Relaxed structures from a DFT study of these cases:
- the reaction In* + F* + Htfac(g) → In(tfac)* + HF(g) (tfac = trifluoroacetylacetonate) at a top In atom (originally bonded to 3 O and 3 F) on fluorinated bixbyite In2O3(111), with 3.4 F per nm²
- the reaction In(tfac)* + 2 F* → In vacancy + InF2(tfac)(g) (tfac = trifluoroacetylacetonate) at a top In atom (originally bonded to 3 O and 3 F) on fluorinated bixbyite In2O3(111), with 3.4 F per nm²
- the reaction In* + 3 F* → In vacancy + InF3(g) at a top In atom (originally bonded to 3 O and 3 F) on fluorinated bixbyite In2O3(111), with 3.4 F per nm²
- the reaction In* + 3 F* + Htfac(g) → In vacancy + InF2(tfac)(g) + HF(g) (tfac = trifluoroacetylacetonate) at a top In atom (originally bonded to 3 O and 3 F) on fluorinated bixbyite In2O3(111), with 3.4 F per nm²
- a top In atom (originally bonded to 3 O and 3 F) carrying 1 tfac (the surface has 1 F fewer; tfac = trifluoroacetylacetonate) on fluorinated bixbyite In2O3(111), with 3.4 F per nm²

They can include metastable forms and reference structures, such as a clean host or a free molecule. Learned potentials proposed many of the starting structures, and made any amorphous part.

A slab (C5F14H4In48O68), relaxed in r2SCAN+rVV10 with the first 43 atoms held:
139
Lattice="14.3236 0 0 -7.1618 12.4046 0 0 0 27.5" pbc="T T F"
F 4.151 0.143 6.001
F 12.12 3.526 6
F 5.206 8.733 6
F -0.077 6.39 6.285
F 1.662 9.144 6.285
F -1.592 9.274 6.285
O 3.451 6.006 6.653
O -3.689 6.41 6.653
O 0.23 12.391 6.653
O 8.844 3.03 6.839
O 5.36 3.228 6.839
O 7.274 6.145 6.839
O 10.521 0.148 6.889
O 2.026 3.216 6.889
O 8.93 9.039 6.889
In -1.907 5.341 7.19
In 3.485 8.084 7.189
In -1.586 11.382 7.19
In 3.672 1.929 7.34
In 7.034 1.99 7.258
In 10.812 2.217 7.339
In 9.079 5.097 7.258
In 5.366 5.315 7.258
In 6.993 8.256 7.339
In -0.003 8.269 7.433
In 1.715 5.209 7.535
In -3.512 8.311 7.535
In 1.789 11.287 7.535
In 0.351 2.24 7.654
In -5.401 10.977 7.653
In 5.042 11.591 7.654
O 1.878 0.639 7.798
O 12.827 1.309 7.797
O 6.772 10.455 7.797
O -0.246 4.362 8.107
O 3.502 10.012 8.106
O -3.265 10.432 8.107
O 5.278 0.785 8.201
O 11.001 4.179 8.202
O 5.2 7.438 8.201
O -1.668 7.31 8.318
O 1.661 7.307 8.317
O -0.001 10.191 8.318
O 7.33 2.242 9.322
O 5.456 4.926 9.315
O 8.704 5.188 9.322
O 3.476 2.346 9.53
O 7.446 8.219 9.54
O 10.559 1.832 9.564
O 1.935 4.874 9.705
O -3.917 8.29 9.705
O 1.976 11.651 9.726
O 0.304 2.039 9.835
O -5.559 11.128 9.845
O 5.256 11.652 9.842
In 2.061 0.862 10.146
In 12.567 1.361 10.141
In 5.394 1.32 10.184
In 10.484 4.029 10.203
In 5.583 7.041 10.189
In 6.877 10.193 10.158
In 0.004 4.174 10.345
In -3.553 10.322 10.34
In 3.557 10.327 10.347
In 7.16 4.116 10.358
In 8.759 1.199 10.506
In 3.824 4.224 10.457
In 1.798 6.913 10.469
In 8.895 6.968 10.451
In -2.091 7.384 10.467
In 0.281 10.5 10.469
O -0.317 6.272 10.811
O 1.888 9.015 10.839
O -1.571 9.545 10.818
O -1.922 3.405 10.921
O 5.179 9.019 10.899
O -3.253 12.374 10.926
O 6.862 0.104 11.071
O 10.778 5.899 11.111
O 3.804 6.401 11.111
O 5.605 3.044 11.385
O 8.878 3.277 11.388
O 6.993 6.004 11.375
O 1.683 0.969 12.281
O 12.722 0.99 12.301
O 7.103 10.499 12.342
O 3.337 4.051 12.456
O 8.963 7.471 12.457
O -3.889 10.202 12.52
O 3.704 10.688 12.543
O 9.073 0.795 12.591
O 0.255 3.957 12.554
O 1.572 6.83 12.687
O -2.073 7.624 12.676
O 0.455 10.415 12.735
In 5.295 9.301 13.029
In -1.63 9.612 13.049
In -1.685 3.171 13.08
In -0.381 6.227 13.052
In 1.923 8.974 13.066
In -3.665 12.314 13.088
In 0.05 0.028 13.175
In 7.153 0.103 13.201
In 10.948 0.26 13.328
In 3.501 6.027 13.311
In 10.599 6.345 13.308
In 8.728 9.298 13.409
In 1.898 2.925 13.452
In 8.943 2.972 13.471
In 5.2 3.182 13.455
In 7.26 6.287 13.451
O -2.011 5.142 13.782
O 3.701 8.129 13.779
O -1.799 11.572 13.776
O 7.021 2.143 13.891
O 10.912 2.336 13.917
O 8.931 5.053 13.887
O 5.453 5.246 13.886
O 3.675 1.811 13.999
O 6.873 8.315 14.012
F -0.031 8.27 14.177
F -5.524 11.416 14.334
F 0.167 1.858 14.394
F 2.266 4.716 14.678
F -4.249 8.121 14.667
O 5.535 11.825 14.658
O 2.626 11.892 15.033
C 5.497 11.409 15.885
H 7.209 10.206 16.145
C 3.014 11.342 16.095
F 1.299 9.758 16.232
H -6.814 11.928 16.353
C 4.308 11.145 16.571
C 6.794 11.132 16.56
C 1.838 10.786 16.917
F 0.89 11.714 17.072
H 4.403 10.717 17.556
H 6.67 11.002 17.631
F 2.189 10.339 18.125

A slab (C5F14H4In48O68), relaxed in r2SCAN+rVV10 with the first 43 atoms held:
139
Lattice="14.3236 0 0 -7.1618 12.4046 0 0 0 27.5" pbc="T T F"
F 4.151 0.143 6.001
F 12.12 3.526 6
F 5.206 8.733 6
F -0.077 6.39 6.285
F 1.662 9.144 6.285
F -1.592 9.274 6.285
O 3.451 6.006 6.653
O -3.689 6.41 6.653
O 0.23 12.391 6.653
O 8.844 3.03 6.839
O 5.36 3.228 6.839
O 7.274 6.145 6.839
O 10.521 0.148 6.889
O 2.026 3.216 6.889
O 8.93 9.039 6.889
In -1.907 5.341 7.19
In 3.485 8.084 7.189
In -1.586 11.382 7.19
In 3.672 1.929 7.34
In 7.034 1.99 7.258
In 10.812 2.217 7.339
In 9.079 5.097 7.258
In 5.366 5.315 7.258
In 6.993 8.256 7.339
In -0.003 8.269 7.433
In 1.715 5.209 7.535
In -3.512 8.311 7.535
In 1.789 11.287 7.535
In 0.351 2.24 7.654
In -5.401 10.977 7.653
In 5.042 11.591 7.654
O 1.878 0.639 7.798
O 12.827 1.309 7.797
O 6.772 10.455 7.797
O -0.246 4.362 8.107
O 3.502 10.012 8.106
O -3.265 10.432 8.107
O 5.278 0.785 8.201
O 11.001 4.179 8.202
O 5.2 7.438 8.201
O -1.668 7.31 8.318
O 1.661 7.307 8.317
O -0.001 10.191 8.318
O 7.294 2.247 9.337
O 5.442 4.934 9.325
O 8.699 5.203 9.321
O 10.546 1.836 9.535
O 7.455 8.219 9.531
O 3.471 2.343 9.559
O 1.935 4.87 9.72
O -3.9 8.285 9.706
O 1.964 11.648 9.704
O 0.297 2.025 9.838
O -5.558 11.126 9.829
O 5.263 11.653 9.838
In 2.052 0.85 10.137
In 12.544 1.348 10.141
In 6.882 10.186 10.149
In 5.408 1.293 10.211
In 10.469 4.051 10.193
In 5.598 7.069 10.188
In -0.002 4.155 10.341
In -3.569 10.314 10.308
In 3.57 10.334 10.305
In 7.145 4.136 10.367
In 8.746 1.203 10.46
In 3.815 4.224 10.499
In 1.766 6.917 10.482
In 8.909 6.98 10.455
In -2.047 7.372 10.495
In 0.271 10.488 10.471
O 1.898 9.032 10.773
O -1.597 9.527 10.796
O -1.943 3.387 10.873
O -0.298 6.232 10.852
O 5.188 9.042 10.925
O -3.266 12.36 10.913
O 6.863 0.05 11.131
O 10.809 5.932 11.098
O 3.804 6.424 11.073
O 5.556 3.067 11.389
O 8.873 3.324 11.382
O 6.999 6.03 11.381
O 1.634 0.904 12.293
O 12.676 0.982 12.334
O 7.166 10.483 12.294
O 9.108 0.849 12.462
O 9.016 7.485 12.458
O -3.884 10.202 12.516
O 3.627 10.672 12.498
O 0.218 3.865 12.551
O 3.276 4.168 12.557
O 1.599 6.947 12.725
O -1.892 7.614 12.812
O 0.392 10.205 12.818
In 12.519 3.101 13.005
In 2.109 9.067 12.966
In -1.742 9.654 12.988
In -0.326 6.05 13.15
In 5.378 9.424 13.086
In -3.625 12.299 13.07
In 3.615 6.163 13.219
In 7.151 12.376 13.205
In 7.326 0 13.323
In 1.901 2.807 13.338
In 10.626 6.351 13.31
In 10.818 0.174 13.425
In 8.944 2.962 13.465
In 5.251 3.179 13.473
In 7.294 6.299 13.459
In 8.747 9.294 13.454
O -2.134 5.021 13.651
O 3.825 8.183 13.768
O -1.757 11.584 13.764
O 3.724 1.795 13.886
O 7.048 2.113 13.88
O 8.937 5.048 13.882
O 5.474 5.256 13.872
O 10.87 2.233 14.025
O 6.92 8.313 14.008
F 5.485 11.476 14.339
F -5.581 11.367 14.358
O 0.289 1.794 14.627
F -4.166 8.135 14.649
F 1.955 11.926 14.646
O 2.106 4.12 15.059
F 0.167 6.249 15.09
C -0.13 2.195 15.806
H 12.178 1.578 15.905
C 1.361 4.201 16.063
H 13.339 0.315 16.334
C 13.12 1.378 16.435
C 0.322 3.336 16.452
F 2.512 6.238 16.513
C 1.793 5.273 17.083
H -0.162 3.575 17.388
H 12.98 1.633 17.482
F 0.777 5.812 17.749
F 2.592 4.658 17.989

A slab (C5F14H4In48O68), relaxed in r2SCAN+rVV10 with the first 43 atoms held:
139
Lattice="14.3236 0 0 -7.1618 12.4046 0 0 0 27.5" pbc="T T F"
F 4.151 0.143 6.001
F 12.12 3.526 6
F 5.206 8.733 6
F -0.077 6.39 6.285
F 1.662 9.144 6.285
F -1.592 9.274 6.285
O 3.451 6.006 6.653
O -3.689 6.41 6.653
O 0.23 12.391 6.653
O 8.844 3.03 6.839
O 5.36 3.228 6.839
O 7.274 6.145 6.839
O 10.521 0.148 6.889
O 2.026 3.216 6.889
O 8.93 9.039 6.889
In -1.907 5.341 7.19
In 3.485 8.084 7.189
In -1.586 11.382 7.19
In 3.672 1.929 7.34
In 7.034 1.99 7.258
In 10.812 2.217 7.339
In 9.079 5.097 7.258
In 5.366 5.315 7.258
In 6.993 8.256 7.339
In -0.003 8.269 7.433
In 1.715 5.209 7.535
In -3.512 8.311 7.535
In 1.789 11.287 7.535
In 0.351 2.24 7.654
In -5.401 10.977 7.653
In 5.042 11.591 7.654
O 1.878 0.639 7.798
O 12.827 1.309 7.797
O 6.772 10.455 7.797
O -0.246 4.362 8.107
O 3.502 10.012 8.106
O -3.265 10.432 8.107
O 5.278 0.785 8.201
O 11.001 4.179 8.202
O 5.2 7.438 8.201
O -1.668 7.31 8.318
O 1.661 7.307 8.317
O -0.001 10.191 8.318
O 7.327 2.252 9.319
O 5.454 4.93 9.316
O 8.713 5.196 9.325
O 3.473 2.347 9.533
O 7.447 8.222 9.543
O 10.56 1.835 9.559
O 1.936 4.873 9.703
O -3.912 8.29 9.707
O 1.976 11.654 9.721
O 0.301 2.034 9.834
O -5.561 11.128 9.849
O 5.255 11.649 9.841
In 12.562 1.355 10.145
In 2.058 0.861 10.151
In 5.385 1.326 10.183
In 10.492 4.035 10.205
In 5.583 7.044 10.191
In 6.877 10.194 10.166
In 0 4.166 10.335
In -3.556 10.32 10.349
In 3.554 10.324 10.342
In 7.163 4.122 10.356
In 8.758 1.206 10.493
In 3.824 4.227 10.458
In 1.795 6.913 10.468
In 8.9 6.973 10.456
In -2.081 7.391 10.472
In 0.278 10.506 10.46
O -0.315 6.263 10.798
O 1.885 9.011 10.828
O -1.574 9.541 10.823
O -1.922 3.393 10.932
O 5.179 9.02 10.901
O -3.259 12.374 10.935
O 6.857 0.115 11.056
O 10.796 5.906 11.117
O 3.8 6.407 11.116
O 5.605 3.049 11.384
O 8.883 3.284 11.384
O 6.998 6.007 11.373
O 1.671 0.978 12.286
O 12.708 0.968 12.307
O 7.095 10.504 12.359
O 0.256 3.967 12.54
O 3.334 4.059 12.457
O 8.984 7.472 12.461
O -3.884 10.19 12.53
O 3.689 10.676 12.538
O 9.071 0.805 12.575
O 1.552 6.845 12.698
O -2.013 7.613 12.71
O 0.46 10.442 12.693
In -0.373 6.171 13.03
In 5.29 9.297 13.033
In -1.68 3.14 13.093
In 1.919 8.99 13.054
In -1.604 9.615 13.059
In -3.67 12.306 13.098
In 0.044 0.029 13.189
In 7.152 0.113 13.183
In 10.925 0.242 13.334
In 3.496 6.035 13.313
In 10.615 6.347 13.314
In 1.896 2.927 13.442
In 7.266 6.274 13.448
In 8.725 9.293 13.432
In 8.95 2.97 13.466
In 5.199 3.183 13.454
O -2.012 5.116 13.784
O 3.689 8.133 13.785
O -1.792 11.577 13.783
O 7.023 2.145 13.893
O 10.907 2.313 13.936
O 8.94 5.049 13.885
O 5.449 5.245 13.885
O 3.672 1.814 13.995
O 6.868 8.289 13.976
F 0.098 1.905 14.35
F 0.04 8.416 14.252
F -5.506 11.438 14.308
F 2.244 4.722 14.67
F -4.232 8.109 14.671
O 5.476 11.796 14.683
O 2.526 11.83 14.989
C 5.322 11.467 15.928
C 2.827 11.313 16.097
F 7.289 10.205 16.24
H 1.219 9.965 16.362
F -6.903 12.359 16.507
C 4.155 11.208 16.601
C 6.639 11.292 16.694
C 1.695 10.781 16.916
H 0.938 11.559 17.034
H 4.26 10.867 17.619
H 2.008 10.415 17.89
F 6.461 11.136 18.009

A slab (C5F14H4In48O68), relaxed in r2SCAN+rVV10 with the first 43 atoms held:
139
Lattice="14.3236 0 0 -7.1618 12.4046 0 0 0 27.5" pbc="T T F"
F 4.151 0.143 6.001
F 12.12 3.526 6
F 5.206 8.733 6
F -0.077 6.39 6.285
F 1.662 9.144 6.285
F -1.592 9.274 6.285
O 3.451 6.006 6.653
O -3.689 6.41 6.653
O 0.23 12.391 6.653
O 8.844 3.03 6.839
O 5.36 3.228 6.839
O 7.274 6.145 6.839
O 10.521 0.148 6.889
O 2.026 3.216 6.889
O 8.93 9.039 6.889
In -1.907 5.341 7.19
In 3.485 8.084 7.189
In -1.586 11.382 7.19
In 3.672 1.929 7.34
In 7.034 1.99 7.258
In 10.812 2.217 7.339
In 9.079 5.097 7.258
In 5.366 5.315 7.258
In 6.993 8.256 7.339
In -0.003 8.269 7.433
In 1.715 5.209 7.535
In -3.512 8.311 7.535
In 1.789 11.287 7.535
In 0.351 2.24 7.654
In -5.401 10.977 7.653
In 5.042 11.591 7.654
O 1.878 0.639 7.798
O 12.827 1.309 7.797
O 6.772 10.455 7.797
O -0.246 4.362 8.107
O 3.502 10.012 8.106
O -3.265 10.432 8.107
O 5.278 0.785 8.201
O 11.001 4.179 8.202
O 5.2 7.438 8.201
O -1.668 7.31 8.318
O 1.661 7.307 8.317
O -0.001 10.191 8.318
O 7.325 2.247 9.325
O 5.464 4.932 9.32
O 8.726 5.194 9.337
O 3.473 2.348 9.531
O 7.457 8.215 9.534
O 10.555 1.837 9.559
O 1.932 4.886 9.705
O -3.913 8.283 9.704
O 1.973 11.647 9.719
O 0.301 2.029 9.83
O -5.567 11.136 9.839
O 5.255 11.651 9.838
In 12.558 1.354 10.138
In 6.879 10.191 10.142
In 2.056 0.869 10.15
In 5.398 1.314 10.189
In 10.495 4.038 10.212
In 5.576 7.042 10.193
In 0.009 4.158 10.308
In -3.577 10.331 10.305
In 3.559 10.326 10.341
In 7.165 4.122 10.368
In 8.754 1.194 10.497
In 3.82 4.228 10.454
In 1.796 6.947 10.495
In 8.905 6.974 10.46
In -2.061 7.397 10.472
In 0.284 10.478 10.483
O -0.295 6.26 10.795
O -1.615 9.534 10.773
O -1.913 3.397 10.914
O 1.909 9.032 10.852
O 5.196 9.029 10.873
O -3.269 12.378 10.926
O 6.853 0.083 11.073
O 10.845 5.92 11.131
O 3.778 6.396 11.097
O 5.597 3.047 11.381
O 8.885 3.281 11.389
O 7.004 6.023 11.382
O 1.657 0.966 12.296
O 12.718 0.965 12.292
O 7.13 10.488 12.335
O 0.265 3.942 12.515
O 3.329 4.067 12.457
O 9.03 7.465 12.461
O -3.898 10.211 12.5
O 9.072 0.756 12.554
O 3.7 10.661 12.551
O 0.343 10.318 12.723
O 1.51 6.96 12.811
O -1.877 7.644 12.818
In -0.332 6.07 12.99
In 5.375 9.292 13.006
In -1.748 9.7 12.966
In -1.68 3.116 13.072
In -3.693 12.352 13.088
In 0.025 0.006 13.206
In 7.177 0.051 13.22
In 2.081 9.098 13.15
In 10.937 0.244 13.336
In 3.507 6.028 13.311
In 10.656 6.347 13.325
In 8.76 9.283 13.427
In 1.897 2.929 13.453
In 8.942 2.959 13.473
In 5.217 3.169 13.459
In 7.283 6.266 13.466
O 3.876 8.047 13.652
O -1.996 5.093 13.764
O -1.841 11.627 13.768
O 7.031 2.115 13.871
O 10.902 2.328 13.887
O 8.966 5.049 13.881
O 5.479 5.217 13.881
O 3.66 1.838 14.009
O 6.951 8.299 14.027
F -5.524 11.419 14.341
F 0.098 1.891 14.357
F 2.195 4.73 14.649
F -4.149 8.135 14.648
O 5.456 11.761 14.628
O 2.529 12.161 15.05
F 1.652 9.416 15.089
C 5.317 11.204 15.81
H 6.868 9.775 15.913
C 2.834 11.486 16.061
H 7.369 11.415 16.346
C 6.562 10.687 16.442
C 4.102 11.026 16.454
F 0.493 11.46 16.504
C 1.687 11.327 17.078
H 4.137 10.494 17.393
H 6.409 10.437 17.489
F 1.73 10.183 17.752
F 1.814 12.333 17.978

A molecule (C5F5H4InO2), relaxed in r2SCAN+rVV10:
17
C5F5H4InO2
In -1.477 1.969 -0.885
F -2.711 2.833 0.328
F -1.279 2.531 -2.725
O -1.681 -0.119 -0.771
C -0.79 -0.881 -0.276
C -1.218 -2.357 -0.326
F -1.45 -2.721 -1.593
F -0.294 -3.185 0.178
F -2.348 -2.526 0.37
C 0.442 -0.564 0.269
C 0.983 0.733 0.389
C 2.337 0.909 0.993
O 0.414 1.809 0.014
H 1.041 -1.383 0.633
H 3.006 1.323 0.235
H 2.751 -0.021 1.372
H 2.277 1.647 1.795
